Computed values

| Crystal | Functional | Remark | B-H distance in the transition state (breaking bond) [Å] | Magnitude of the transition state's imaginary frequency (rigid slab) [cm-1] | Net Bader charge on the adsorbate in the transition state [e] | Zero-point correction to the forward barrier [eV] |
|---|---|---|---|---|---|---|
| BHCl<sub>2</sub>(ads) → BCl<sub>2</sub>(ads) + H(ads) on the Mo(111) surface | rev-vdW-DF2 | further bonds break past the saddle | 1.92 | 173 | -1.01 | -0.10 |